HSE06+D3(BJ)//r2SCAN+rVV10 predicts that a 6-atom Zn cluster on α-cristobalite SiO2(101) at 4.9 F nm⁻² (before reaction with the surface) (remark: the same calculation in r2SCAN+rVV10 missed its lab check; a larger cell may hold a lower, longer shape; the flat form isn't level) has an energy of the heaped or upright form relative to the flat-lying form of -0.38 eV. RPBE gives V at the Σ19 (116)[1-10] symmetric tilt grain boundary in bcc Mo (one solute atom per 0.61 nm²) (remark: only its sign in r2SCAN was checked against measurements) a Rice-Wang strengthening energy per solute atom (positive = strengthening, negative = embrittling), solute left at its as-cleaved site of 0.48 eV. RPBE//rev-vdW-DF2 predicts that the reaction NiCp(NO)* → Ni(NO)* + (Cp)* on Ni-terminated δ-Ni2Si(100) (axes b < a < c) precovered with 2.9 N(CH3)2 per nm² (1.05 nm² cell) (remark: the layer rearranges into a higher form than its reference, and a lower one may exist; an adsorbate's ring lies on the surface, and has nearly left its metal; the barrier may be too high, as the path starts above the reactants' lowest state; a lower path, on which other bonds change too, may exist) has a barrier height from the adsorbed reactant to the transition state of 1.59 eV. HSE06 gives a vacant O site next to La substituting for Hf in zircon-type hafnium silicate (charge 0, spin 1/2, about Cs symmetry, nucleus: La with 7 O at 2.30 to 2.46 Å, part of the defect, 3.57 Å from the atom with the most spin) (remark: this charge is never the stable one; the isotropic part lacks core polarization) a ¹³⁹La isotropic hyperfine coupling constant of 115 MHz and an anisotropic ¹³⁹La hyperfine coupling constant b (A∥ = a + 2b) of 28.6 MHz. HSE06 predicts that O on P's site next to Te on P's site in zinc-blende GaP (F-43m) (charge +1, spin 1/2, about C1 symmetry, nucleus: Te with 4 Ga at 2.63 to 2.67 Å, part of the defect, 4.43 Å from the atom with the most spin) (remark: this charge is never the stable one; the isotropic part lacks core polarization; in a test radical the isotropic part was over 25% off the all-electron value) has a smallest-magnitude principal value of the ¹²⁵Te hyperfine tensor of 4.81 MHz, a ¹²⁵Te hyperfine coupling, principal component of middle absolute value of 7.03 MHz and a principal hyperfine constant A of ¹²⁵Te with the greatest absolute value of -19.1 MHz. PBEsol on r2SCAN geometries gives an extra Ag atom in amorphous silicon oxycarbide with 9% C and no H (charge 0, mean over cells) (remark: not checked against measurements; the glass is a bond-switching model; a lower path may be missing) a diffusion barrier for 10 Å of travel starting at the global-minimum site of 0.73 eV. LDA on r2SCAN+rVV10 geometries predicts that a short-circuited CoSi2(001)/Hf0.5Zr0.5O2(001)/CoSi2(001) capacitor with a ferroelectric Pca2_1 film and Si-terminated electrodes (8 cation planes thick, ordered alloy, fluorite-type CoSi2 strained to fit the film, abrupt single-domain model, polarization counted from cubic fluorite, with 1/2 N added for each outermost cation at its top interface, at the top electrode) (remark: the same calculation in r2SCAN+rVV10 missed its lab check; the electrode is strained by up to 5.1%; includes any change in the interface's bonding) has a ΔφBn on switching P from pointing toward the electrode to pointing away from it of 0.21 eV. RPBE ΔSCF on r2SCAN+rVV10 geometries predicts that a Si atom (in Cl2Si; bonded to 2 Cl, and to N and Ti of the surface) of the adsorbed product of the step SiCl3* → SiCl2* + Cl* (earlier: Si2Cl6 dissociates at its bond to SiCl3; SiCl3 = trichlorosilyl) on bare TiN(100) (coverage 0.86 per nm²) (remark: not checked against measurements; the program warned about the relaxation's electronic state; the product may have lower forms) has a work-function-corrected Si 2p3/2 BE shift (adsorbate-free surface Φ added) relative to Si bonded to 3 Cl and Si in gas-phase Si2Cl6 of -5.29 eV.